Compound & Space group & Case & Method & Remark & Result \\
\hline
interstitial H near the Al$_2$O$_3$/Al$_{0.25}$Ga$_{0.75}$N(0001) interface & - & 5.0 Å into the Al0.25Ga0.75N from interface 2, the N face, (000-1), of Al0.25Ga0.75N against Al2O3, bonded to 1 Ga + 1 N at charge +1, bonded to 1 Al + 2 Ga at charge -1 & DFT-HSE06 & one site in one model; this method missed its lab check; includes rebonding & ΔQ between the relaxed geometries of charge states +1 and -1 7.7 amu^½ Å \\
amorphous InGaZnO$_4$ quenched at 3 K/ps & - & O atom (bonded to 2 In, 1 Ga and 1 Zn; 3.26 Å from the defect) at an O vacancy holding one H (charge -1; as H on metal; the missing O was bonded to 1 Ga and 2 Zn; nearest metals Ga at 1.8 Å, Zn at 2.0 Å, Zn at 2.7 Å, Ga at 3.0 Å and Ga at 3.3 Å) & DFT-r2SCAN & such values missed their lab check; a learned potential made the glass; metals trap two of the electrons, and in HSE06 such forms are almost never as stable as charge +1; includes a lasting rearrangement of the glass & C_Q(¹⁷O) 2.42 MHz; quadrupolar asymmetry parameter η$_Q$ 0.73 \\
β-Si$_3$N$_4$ & No. 176 & Ir at the Si position, net magnetization 1 μB (q = 0), 2 μB (q = -1) & HISS & the spin is unsure & mass-weighted atomic displacement between the relaxed 0 and -1 charge states 1.41 amu^½ Å; max. atomic displacement, 0/-1 0.13 Å \\
gas-phase conversion of SiH$_2$Cl$_2$ to SiH$_3$SiH$_2$Cl via silylation by Si$_2$H$_6$ with release of SiH$_3$Cl & - & - & PBE0-D3(BJ)//ωB97X-D3(BJ) & not checked against measurements & activation enthalpy at 298 K relative to the separated reactants on the singlet surface 205.4 kJ/mol \\
gaseous Ga(MeCp)Me2 & - & name: dimethyl(methylcyclopentadienyl)gallium & r²SCAN-D4//ωB97X-D3(BJ) & not checked against measurements & vertical ionization energy 7.82 eV; adiabatic IE 7.27 eV; electron affinity (adiabatic) 0.25 eV; vertical photodetachment energy of the anion 1.24 eV \\
subsurface interstitial H under the Ru(0001) surface & - & the most weakly bound atom of an adsorbed layer of 15.7 H atoms/nm² (9 per cell), with the others left on the surface, most stable site up to 2.15 Å deep & BEEF-vdW on rescaled rev-vdW-DF2 geometries & the same calculation in rev-vdW-DF2 missed its lab check on pure metals & energy with respect to surface-adsorbed H 0.83 eV \\
gaseous Ru(PF3)2 & - & name: bis(trifluorophosphine)ruthenium & ωB97M-V//ωB97X-D3(BJ) & not checked against measurements & vertical photodetachment energy of the anion 2.67 eV \\
amorphous InGaZnO_x (In/Ga/Zn molar ratio 3/1/2) & - & H atom (of a hydroxyl; nearest O at 0.979 and 2.93 Å; its O has In at 2.14 Å (which has 6 O), In at 2.19 Å (6 O)) at interstitial H (charge -1; as a hydroxyl; nearest metals Zn at 2.2 Å, In at 2.4 Å, In at 2.6 Å, In at 2.7 Å and Ga at 3.0 Å) & DFT-r2SCAN & such values missed their lab check, which had only other elements; a learned potential made the glass; metals trap two of the electrons, and in HSE06 such forms are almost never as stable as charge +1 & electric quadrupole coupling constant C_Q of the ²H nucleus 0.257 MHz; quadrupolar asymmetry parameter η$_Q$ 0.08 \\
amorphous Ta$_2$O$_5$ surface bearing 4.7 OH groups per nm² & - & reaction Ru(tmm)(CO)3 → Ru(tmm)(CO)2* + CO (Ru(tmm)(CO)3 = tricarbonyl(trimethylenemethane)ruthenium) at a full inhibitor layer of acetylacetone (enol) (bound by Hacac + OH* → C5H7O2* + H2O; 3.1 per nm²), less one molecule per cell,, 10 Pa gas pressure, 1.27 nm² cell & transition-state theory on ωB97M-V//r²SCAN+rVV10 & not checked against measurements; an unconfirmed saddle; one patch of a glass that a learned potential made; the slab has a lower form; with estimated vibrations & Arrhenius activation energy at 250 °C, relative to the adsorbed state 1.45 eV; log10 of the rate constant from the adsorbed state in s⁻¹ at 250 °C 0.2; log10(k$_{rev}$/s⁻¹) at 250 °C 10.4; log10 of the reactive uptake coefficient at 250 °C -9.9 \\
the reactant complex of the gas-phase abstraction Rh(Me-amd)(CO)2 + OH → Rh(CH3NC(CH3)NCH2)(CO)2 + H2O & - & doublet; Me-amd: N,N'-dimethylacetamidinate & r²SCAN-D4//ωB97X-D3(BJ) & not checked against measurements & ΔH_298 with respect to the isolated reactants -125.8 kJ/mol \\
hydroxylated α-Al$_2$O$_3$(0001) (5.1 terminal OH/nm², 5.1 bridging OH/nm²) & - & surface Al atom (bonded to 4 O; 1.7 Å below the surface's top heavy atom; one of 7 alike) & HSE06 ΔSCF on r²SCAN+rVV10 geometries & - & Al 2p3/2 CLS relative to the substrate component -0.33 eV \\
hydroxylated monoclinic HfO2(-111), with 2.3 terminal OH and 2.3 bridging OH per nm² & - & N atom (bonded to H and 2 C; donating an H bond to O) of intact adsorbed pyrrole, coverage 0.76 per nm² & r²SCAN+rVV10 & - & N-H bond distance 1.03 Å; shortest N-C bond distance 1.35 Å; largest bond length d(N–C) 1.38 Å; length of the hydrogen bond donated to oxygen, measured between H and the acceptor 1.79 Å; vertical distance above the highest heavy atom of the adsorbate-free surface 1.2 Å \\
planar-constrained hexagonal h-AlN with 8.33% of the cations replaced by Gd & - & epitaxially strained to the (0001) plane of the wurtzite phase at -1% biaxial strain, single Al$_{44}$Gd$_4$N$_{48}$ SQS & DFT-PBEsol & not checked against measurements & relative energy (wurtzite film = 0) 459.1 meV per formula unit \\
aqueous binding of C$_2$O$_4$²⁻ to [Sr(H$_2$O)$_9$]²⁺ yielding [Sr(C$_2$O$_4$)(H$_2$O)$_6$] + 3 H$_2$O & - & ligand, in any protonation state: oxalate & PBE0-D3(BJ)/SMD//B3LYP-D4 with 12 explicit outer waters & the same calculation in ωB97M-V/SMD missed its lab check; the method's mean absolute error on like measurements is 2.2 log units & base-10 logarithm of the binding constant K at 25 °C 5.2 \\
amorphous Ga-Zn oxide (Ga:Zn = 2:1) & - & Ga atom (bonded to 4 O; 3.29 Å from the defect) at an O vacancy holding one H (charge -1; as H on metal; the missing O was bonded to 3 Ga; nearest metals Ga at 1.4 Å, Ga at 1.6 Å, Ga at 2.2 Å, Ga at 3.4 Å and Zn at 3.4 Å) & DFT-r2SCAN & not checked against measurements; a learned potential made the glass; metals trap two of the electrons, and in HSE06 such forms are almost never as stable as charge +1; without the cell's charged background, about 0.2 eV higher per unit of positive charge; with the core hole its sign may differ & initial-state Ga 1s core-level binding energy shift relative to the Ga average in the defect-free film -0.24 eV; ΔE$_B$(Ga 1s, initial state) with respect to the same site in the defect-free cell -0.41 eV \\
amorphous SiO$_2$ surface bearing 4.1 OH groups per nm² & - & reaction O-H* + Ru(EtCp)(NC4H4) → O-Ru(NC4H4)* + EtCpH (Ru(EtCp)(NC4H4) = (ethylcyclopentadienyl)(pyrrolyl)ruthenium), A = 1.45 nm² per cell & ωB97M-V//r²SCAN+rVV10 & not checked against measurements; one patch of a glass that a learned potential made; the reference surface relaxed to a lower form; the slab has a lower form & energy of the adsorbed products relative to the separated reactants 0.30 eV; overall energy change of reaction from isolated reactants to isolated products 2.30 eV; reaction energy between isolated reactants and isolated products, surface annealed 1.75 eV; product desorption energy 2.00 eV \\
conversion of adsorbed Al(CH$_3$)$_2$Cl$_2$ and adsorbed ScCl$_2$ into adsorbed Al(CH$_3$)Cl$_2$ and adsorbed Sc(CH$_3$)Cl$_2$ on Al/Sc-terminated Al$_3$Sc(111) & - & - & r²SCAN+rVV10//rev-vdW-DF2 & the same calculation in rev-vdW-DF2 missed its lab check; the saddle is only one stage's, and another may be higher; DFT didn't follow the whole path & barrier height from the separately adsorbed reactants 0.94 eV \\
MoOBr* on Mo(110) & - & - & r²SCAN+rVV10//rev-vdW-DF2 & the same calculation in rev-vdW-DF2 missed its lab check on binding energies & ΔG of adsorption at 200 °C and a pressure of 10 Pa, harmonic adsorbate model -4.62 eV; ΔG of adsorption at 300 °C and a pressure of 10 Pa, harmonic adsorbate model -4.32 eV; ΔG of adsorption at 400 °C and a pressure of 10 Pa, harmonic adsorbate model -4.03 eV \\
cubic Au & No. 225 & Au-site Pb at the (111) ISF, vs. its position in the bulk host & r²SCAN (VASP) & not checked against measurements & E$_{site}$ at d = 1.2 Å from the fault center (hexagonal layer) -0.104 eV; site energy at 3.6 Å from the fault center (cubic stacking) -0.041 eV; site energy at 6.0 Å from the fault center (cubic stacking) -0.005 eV; site energy at 10.7 Å from the fault center (cubic stacking) 0.000 eV \\
a 5-layer stack of BN in Ab Bc Ca Bc Ab stacking & - & sites lettered from the bottom, anions in capitals & DFT (LDA) & not checked against measurements & a (constrained to the monolayer lattice constant a$_{ML}$) 2.489 Å; potential step ΔV (upper minus lower vacuum) 0.0 mV; out-of-plane dipole moment per unit area P_2D (positive upward) 0.000 pC/m \\
removal of one neutral fluorine atom from VOF$_2$⁺ in vacuum to leave VOF⁺ & - & - & ωB97M-V//ωB97X-D3(BJ) & not checked against measurements & fragmentation energy at 0 K 3.83 eV \\
Nb & Im-3m & jump of one solute Sn atom into a neighboring Nb vacancy, 2.86 Å jump with fractional vector 0.5, 0.5, 0.5 & DFT-r2SCAN & not checked against measurements & migration energy E$_m$ 0.89 eV \\
Ge(100)-(2×1) surface made up of H–Ge–Ge–OH dimers with all OH groups on one side of the row & - & band of the umbrella of CH3 bonded to N (3 modes per cell) at the reacting site after the step O-H* + Hf(NEtMe)4 → O-Hf(NEtMe)3* + HNEtMe, in-plane cell area of 1.3 nm² & r²SCAN+rVV10 & not checked against measurements; this method's intensities are noisy on Si and Ge, and weak ones by twofold or more; the product may have lower forms & IR intensity per cell with the field normal to the surface 0.1 km/mol \\
orthorhombic Si$_2$N$_2$O & No. 36 & pair made of C at the N position and a vacant O site, charge +2, spin 1/2, about C1 symmetry, nucleus: Si with 1 O at 1.61 Å, 2 N at 1.70 to 1.75 Å and 1 C at 1.80 Å, 1.8 Å from the atom with the most spin & r²SCAN on HSE06 geometries & the isotropic part lacks core polarization & isotropic hyperfine interaction with the ²⁹Si nucleus 36.1 MHz; b(²⁹Si) (A∥ = a + 2b) -1.37 MHz \\